Calculated properties

* CaBi2O4 (space group #166): rVV10 C44 -0.24 GPa
* NbPt2Ni (space group C2/m): r2SCAN meta-GGA density 15.38 g/cm3, average nearest-neighbour interatomic distance 2.742 Å, average bond length from Nb to its 12 closest atoms 2.745 Å
* Y3Ga2InN6 (space group #12): HSE06 hybrid DFT calculated direct gap E_g,dir 1.454 eV, hole conductivity effective mass (directional harmonic mean) 0.547 m_0
* Ga5As4Sb (space group #119): rMGGAC hole conductivity effective mass (directional harmonic mean) 0.193 m_0
* MgCdB4 (space group #47): HSE06 hybrid DFT average volume per atom 10.3 Å³ per atom
* Li5PS (space group #123): r2SCAN meta-GGA lowest Γ-point phonon frequency excluding acoustic modes (imaginary reported as negative) 161.6 cm-1, mean high-frequency relative permittivity 5.191, static refractive index n(0) averaged over directions 2.279, n_e − n_o -0.019
* Hf3S3Se2Te (space group R3): PET-OMAD-S+D3(BJ) (machine-learned potential) ΔE_f -1.42 eV per atom
* CrRh4CuGa2 (space group #123): DFT (PBEsol) ΔE_f -0.41 eV per atom
* SnC (tin carbide) (space group #136), under uniaxial strain of +0.5% in the [001] direction: r2SCAN meta-GGA (remark: doubtful) low-frequency dielectric constant 12.5
* SrNi2As2 (space group #139), +3% (100) biaxial strain: HSE12s lowest Γ-point phonon frequency excluding acoustic modes (imaginary reported as negative) -38.32 cm-1
* Sr3CaS4 (space group #65): DFT (PBEsol) ΔE_f -2.21 eV per atom
* GaAl5N6 (space group #156), under uniaxial strain of -3% in the [0001] direction: HSE06 hybrid DFT calculated energy band gap 4.21 eV